DFT results

We ran LAK on r²SCAN geometries on an O atom (bonded to 2 Ga and 2 Zn; 3.05 Å from the defect) at an O vacancy (charge 0; the missing O was bonded to 1 Ga and 2 Zn; nearest metals Ga at 1.4 Å, Zn at 1.5 Å, Zn at 1.8 Å, Ga at 3.3 Å and Ga at 3.4 Å) in a-Ga-Zn-O (cation ratio Ga:Zn = 1:1) (remark: such values missed their lab check; a learned potential made the glass) and found that its electric quadrupole coupling constant C_Q of the O-17 nucleus is -3.18 MHz. We ran PBE0-D3(BJ)//ωB97X-D3(BJ) on the gas-phase dissociative electron attachment e⁻ + As(NHMe)3 → As(NHMe)2⁻ + NHMe (remark: not checked against measurements) and found that its minimum energy thermochemically required for the reaction at 0 K is 1.91 eV. We ran LAK on r²SCAN geometries on an O atom (bonded to 2 In and 2 Zn; 3.29 Å from the defect) at interstitial H (charge +1; as a hydroxyl; nearest metals In at 2.5 Å, In at 2.7 Å, In at 2.8 Å, Zn at 2.9 Å and Zn at 3.1 Å) in a-InGaZnO (In:Ga:Zn = 2:1:3) (remark: such values missed their lab check; a learned potential made the glass) and found that its electric quadrupole coupling constant C_Q of the O-17 nucleus is -2.60 MHz. When an O atom (bonded to 3 Ga at 1.83 to 1.98 Å) (the lower in coupling of 2 such) in a-Ga-Zn-O (cation ratio Ga:Zn = 5:1) (melt-quench model no. 7, without defects) is calculated with r2SCAN (remark: such values missed their lab check; a learned potential made the glass), the electric quadrupole coupling constant C_Q of the O-17 nucleus is 5.25 MHz and the electric-field-gradient (EFG) asymmetry η is 0.27. We ran DD-PBE0 on HSE06 geometries on a gallium substitutional on phosphorus (Ga_P) in indium(III) phosphide (InP) (charge -1, spin 1/2, about C1 symmetry, nucleus: P with 4 In at 2.55 to 2.62 Å, 4.09 Å from the atom with the most spin) and found that its spin density integrated over the atom's Voronoi cell is 0.054 electrons. When a fluorine substitutional on oxygen adjacent to an oxygen-site vacancy (F_O–V_O) in A-lanthanum(III) oxide (charge -3, spin 1, on the O site with 6 La at a mean 2.73 Å and the O site with 4 La at a mean 2.39 Å, about C1 symmetry, nucleus: La with 6 O at 2.41 to 3.16 Å, 3.75 Å from the atom with the most spin) is calculated with DD-PBE0 on HSE06 geometries (remark: hardly checked against measurements for such a metal; the ground state is unsure; the orbital term is left out, and may be large; the isotropic part lacks core polarization), the ¹³⁹La isotropic hyperfine coupling constant is 41.3 MHz and the lanthanum-139 axial hyperfine parameter b (with A∥ = a + 2b) is 5.65 MHz. When the aqueous oxidation of the In-P bond of In(OH)2(H2O)-PH2 (a cluster model of InP) by H2O2 (no further explicit waters, etchant at 1 mol/L, multistep oxidation) is calculated with PBE0-D3(BJ)/SMD//B3LYP-D4 (remark: this method missed its lab check; includes the metal's uptake of water; the metal may hold too few waters), the free energy of the pre-reaction complex with respect to the isolated reactants at 25 °C is 0.5 kJ/mol, the G(TS1) − G(separated reactants), 2 H transfers, 25 °C is 96.3 kJ/mol, the ΔG_INT1 vs. separate reactants (bond unbroken, no new ligand other than H2O on the metal, 25 °C) is 44.1 kJ/mol, the relative Gibbs energy of TS2 (In-O formation and H transfer, 25 °C, separated reactants = 0) is 78.0 kJ/mol, the G(INT2) − G(separated reactants) at 25 °C (bond intact, new non-aqua ligand on the metal) is 46.5 kJ/mol and the TS3 ΔG relative to infinitely separated reactants, P-O bond formation, In-P bond cleavage, O-O bond cleavage and H transfer, 25 °C is 113.1 kJ/mol. We ran TASK on substitutional nitrogen (N_O) near the interface in an amorphous HfO2-on-SiO2 stack, both layers amorphous (1.3 Å from interface 1 in a-HfO2, coordinated by 3 Hf) (remark: one site in one model; includes a wider rearrangement of the stack; the same calculation in HSE06 missed its lab check) and found that its (+2/-1) charge transition level above the VBM of amorphous HfO2 is 1.40 eV. We ran PBEsol ΔSCF on r²SCAN+rVV10 geometries on a C atom (bonded to 4 F) of intact adsorbed CF4 on bare monoclinic ZrO2(-111) (coverage 0.75 per nm²) (remark: its lab check passed, but had no case like this; less sure, as electrons probably drifted into a level that the hole pulls down) and found that its E_B(C 1s) (adsorbate-free surface E_vac = 0, calibrated to one experimental line) is 300.83 eV. We ran r2SCAN on an O atom (bonded to 2 Ga and 1 Zn; 2.56 Å from the defect) at an O vacancy holding one H (charge +1; as H on metal; the missing O was bonded to 1 In, 2 Ga and 1 Zn; nearest metals Ga at 2.0 Å, Zn at 2.1 Å, In at 2.3 Å, Ga at 2.4 Å and Ga at 3.4 Å) in amorphous In-Ga-Zn oxide (In:Ga:Zn = 2:3:1) (remark: not checked against measurements; a learned potential made the glass; includes a lasting rearrangement of the glass; without the cell's charged background, about 0.2 eV higher per unit of positive charge; with the core hole its sign may differ) and found that its O 1s BE shift (initial state only) vs. mean O BE of the defect-free film is 0.01 eV and its initial-state O 1s core-level binding energy shift relative to the same atom in the defect-free structure is -0.09 eV. When the second transition state in the aqueous cleavage of the Si-Si bond of Si(SiH3)2F-SiH3 (a cluster model of silicon) by water (helped by H3PO4) (3 further explicit waters, etchant at 1 mol/L, associative path; at this point: Si-Si breaks) is calculated with ωB97M-V/SMD//B3LYP-D4, the bond order (Wiberg) of the Si–Si linkage to the departing fragment is 0.09, the IAO partial charge of the central Si is 1.07 e and the IAO charge on the leaving Si is -0.28 e. When Ga(CH3)3 on the clean Ni (100) face (associative (non-dissociative) adsorption at 1.04 nm⁻²) is calculated with r²SCAN+rVV10 (remark: this method missed its lab check; at best metastable, as a reacted form is lower in r2SCAN+rVV10), the electronic adsorption energy ΔE_ads, exothermic negative is -1.74 eV. When the band of the wag of GeH2 bonded to two Ge (one mode per cell) at the reacting site after the step Ge2H6(g) → Ge2H5* + H* (at neighbouring atoms of two dimers in one row (bare Si and bare Ge)) on adsorbate-free Si(001)-(2x1) (supercell cross-section 2.4 nm²) is calculated with r²SCAN+rVV10 (remark: the product may have lower forms), the contrib. of named motion to band is 75 %. When N on O's site next to a vacancy of Al in alpha-Al2O3 in R-3c (charge -1, C1 symmetry, local vibrational mode: the only one, mainly a stretch of O-N) is calculated with RPBE at r²SCAN's lattice (remark: its lab check passed, but had no case like this; may lie within the host's longitudinal optical band), the harmonic frequency is 895 cm^-1. We ran r²SCAN+rVV10 on a single Cu adatom on Nb(100) and found that its shortest adatom–Nb bond length at the global-minimum site is 2.68 angstrom, its h_ad at the global-minimum site (zero at the clean surface's outermost atom) is 1.46 angstrom, its Bader partial charge at the energetically preferred site is -0.72 e and its adatom local spin magnetic moment, magnitude, by Hirshfeld analysis at the energetically most favorable site is 0.00 μ_B. We ran rev-vdW-DF2 on the elementary step CH3OH* → CH3* + OH* on the Mo(321) surface precovered by acetylacetonate (1.8 per nm²) (1.67 nm² cell, acac: acetylacetonate) (remark: this method missed its lab check on clean surfaces' barriers; the layer has a lower arrangement that the search missed; the program warned about an electronic state; any barrier to entering the layer is left out) and found that its energy of the activated complex relative to the reactant in the gas phase is -0.24 eV. When an O atom (bonded to 3 In at 2.05 to 2.09 Å) in a-InGaZnO (In:Ga:Zn = 3:1:1) (melt-quench model no. 6, without defects) is calculated with r2SCAN (remark: such values missed their lab check; a learned potential made the glass), the electric quadrupole coupling constant C_Q of the O-17 nucleus is 3.77 MHz and the electric-field-gradient (EFG) asymmetry η is 0.69. When an O atom (bonded to 3 In and 1 Zn; 3.44 Å from the defect) at an O vacancy (charge +2; the missing O was bonded to 4 In; nearest metals In at 2.2 Å, In at 2.3 Å, In at 2.4 Å, In at 2.8 Å and Zn at 3.2 Å) in a-In-Zn-O (cation ratio In:Zn = 1:1) is calculated with LAK on r²SCAN geometries (remark: such values missed their lab check; a learned potential made the glass; the sign means little, as η is near 1), the electric quadrupole coupling constant C_Q of the O-17 nucleus is -1.79 MHz. When a surface In atom (bonded to 5 O; 1.5 Å below the adsorbate-free surface's top heavy atom) beside the adsorbed product of the step O-H* + MgCp2 → O-Mg(C5H5)* + CpH on bixbyite-phase In2O3(111) after hydroxylation, with 3.4 OH/nm² in bridging positions (at a coverage of 0.56/nm²) is calculated with r²SCAN ΔSCF on r²SCAN+rVV10 geometries (remark: its lab check passed, but had no case like this; the product may have lower forms), the E_B(In 3d5/2) − E_B(substrate In 3d5/2) is 0.51 eV, the initial-state contribution to the substrate-referenced indium 3d5/2 binding-energy shift is 0.46 eV and the In 3d5/2 core-level shift from the substrate line (final-state part only) is 0.05 eV. When Hg on Ge's site in rutile GeO2 in P42/mnm (charge +1, spin 1/2, about D2h symmetry, nucleus: Ge with 6 O at 1.86 to 1.94 Å, 3.49 Å from the atom with the most spin, mean of 4 alike) is calculated with HSE06 (remark: the isotropic part lacks core polarization), the isotropic ⁷³Ge hyperfine constant is 0.56 MHz and the anisotropic ⁷³Ge hyperfine coupling constant b (A∥ = a + 2b) is -0.06 MHz. We ran r²SCAN+rVV10//rev-vdW-DF2 on the reaction Ir(CO)2* → Ir(CO)* + CO* on Si-terminated IrSi(011) (axes b < a < c) precovered with 15.3 Si per nm² (cell cross-section 1.57 nm^2) (remark: the same calculation in rev-vdW-DF2 missed its lab check on clean surfaces' barriers; the barrier may be too high, as the path starts above the reactants' lowest state; the surface itself rearranges; the layer is metastable; the clean surface was searched harder than the layer) and found that its transition-state energy relative to that on the clean surface, both referenced to the gas phase is -0.92 eV. When the aluminum–vacancy pair (Al_C–V_C) in diamond (carbon) (-1 charge state, S = 1, nearly D3d) is calculated with PBEsol on HSE06 geometries, the combined contribution of all aluminum atoms to the net spin magnetisation is 0.07 electrons and the combined contribution of all carbon atoms to the net spin magnetisation is 1.93 electrons. We ran r2SCAN on Br migration by the interstitial mechanism in anatase TiO2 in I41/amd (path: the lowest for long-range travel within one plane, charge -1) (remark: not checked against measurements) and found that its E_m is 0.85 eV, its migration volume ΔV_m = ∂E_m/∂P is -5.3 Å^3, its dE_m/dε for in-plane biaxial strain, (001) plane (ε > 0 in tension) is -95 meV/%, its lowest (signed) strain coefficient of the migration energy among orientations, under uniaxial tension along [100] is -106 meV/% and its max. dE_m/dε over orientations (uniaxial stress ∥ [100], tensile ε > 0) is 29 meV/%. We ran PBEsol on the band of the rock of CH3 bonded to C (mixed with the twist of CH2 bonded to C and Zn; the higher in wavenumber of 2 such; one mode per cell) at the reacting site before the step O-H* + O-ZnEt* → (O)2Zn* + C2H6 (earlier: ZnEt2 binds at O-H and loses Et as C2H6) on OH-terminated amorphous InGaZnO4 (6.9 OH nm⁻²) (supercell cross-section 1.2 nm²) (remark: not checked against measurements; one small patch, and a learned potential made the glass; rough, from few k-points) and found that its per-cell infrared absorption intensity summed over x and y in the surface plane is 2.8 km/mol. We ran RPBE on r²SCAN+rVV10 geometries on a shorted capacitor of polar (Pca21) Hf0.5Zr0.5O2 (001) between RuAl(110) electrodes (8 cation planes thick, ordered alloy, CsCl-type RuAl strained to fit the film, abrupt single-domain model, polarization counted from cubic fluorite, with 1/2 O removed and 1/2 F added for each outermost cation at its top interface, polarized away from the top interface) (remark: not checked against measurements; includes any change in the interface's reconstruction) and found that its energy change from the stoichiometric interface (relative to O2 and F2 at 0 K, uncorrected) is 0.10 eV per O replaced. When Y on Al's site next to interstitial H in wurtzite AlN in P63mc (charge +1) is calculated with r2SCAN (remark: such values missed their lab check), the N 1s binding-energy shift from the defect-free crystal in the initial-state approximation (average of 2 atoms 3.3 Å from the defect center) is 0.56 eV. We ran PBE0-D4//rev-vdW-DF2 on the sublimation Zn3(C5H12N3)3(Et)3(s) → Zn3(C5H12N3)3(Et)3(g) (C5H12N3 has SMILES CN(C)C(=[N-])N(C)C) (molecular crystal in the P-1 structure, primitive cell of 2 formula units) (remark: the same calculation in rev-vdW-DF2 missed its lab check on differences between like compounds) and found that its vibrationless sublimation energy Δ_subE at 0 K is 145.4 kJ/mol, its subl. enthalpy (298 K, ΔE_static − 2RT approximation) is 140.5 kJ/mol and its van der Waals (D4) contribution to the static-lattice sublimation energy is 166.5 kJ/mol. When Pb-doped InP (F-43m, 6.1×10²⁰ cm⁻³, 3.12% of In sites substituted) (neutral dopants in a periodic supercell, undoped r2SCAN+rVV10 lattice parameters) is calculated with r2SCAN (remark: not checked against measurements), the mean lattice strain Δa/a on cell relaxation is 0.246 %, the solute lattice expansion coefficient (linear strain per solute number density) is 4.01 Å^3 and the theoretical strain-induced band-gap shift (dopant lattice strain only) is -0.043 eV. We ran HISS on an O vacancy with added H near the HfO2/GaN(0001) interface (0.8 Å inside the a-HfO2 layer, measured from interface 1 with the Ga-face (0001) of GaN) (remark: one site in one model; a metastable level in HSE06; the passivant doesn't stay bonded at the defect; includes a wider rearrangement of the stack; the same calculation in HSE06 missed its lab check) and found that its +3/+2 trap level above the GaN valence band edge is 2.38 eV and its +2/+1 trap level above the GaN valence band edge is 1.29 eV. We ran r²SCAN+rVV10//rev-vdW-DF2 on the reaction Ni(CO)4* → Ni(CO)3* + CO* on Al/Ni-terminated NiAl(110) precovered with 12.8 Al per nm² (0.94 nm² cell) (remark: the same calculation in rev-vdW-DF2 missed its lab check on clean surfaces' barriers; the saddle has no imaginary mode on a rigid slab; the surface itself rearranges; the clean surface was searched harder than the layer; the clean surface's value is doubtful) and found that its transition-state energy relative to that on the clean surface, both referenced to the gas phase is 1.96 eV. We ran r²SCAN-D4/SMD//B3LYP-D4 on the aqueous etching reaction in which HF acts with H3PO4 to split the Si–N bond of Si(NHSiH3)2F-NHSiH3 (a model cluster for Si3N4) (extra explicit H2O: 3, etchant: 1 mol/L, preassociated, mechanism: associative) (remark: this method missed its lab check; the change with temperature is unreliable; another of the molecules may react from a side branch more easily; rough, as its top isn't a saddle; ωB97M-V's Si-N barriers are far below those from measured etch rates) and found that its lg(k/s⁻¹) per bond from Eyring theory at 80 °C and c(preassociated etchant) = 1 mol/L is 6.4 and its lg(k/s⁻¹) per bond from Eyring theory at 160 °C and c(preassociated etchant) = 1 mol/L is 5.8. We ran PBEsol on r²SCAN geometries on Cd migration by the vacancy mechanism in Ni2Al3 in P-3m1 (on Al's site, paired with a vacancy of Al) (remark: not checked against measurements; an upper bound; activation energies built on it missed their lab check) and found that its in-plane migration barrier, (001) plane is 1.03 eV, its upper-bound activation energy for migration in three dimensions is 1.59 eV and its highest saddle-point energy for solute jumps, relative to the most stable solute–vacancy pair is 0.65 eV.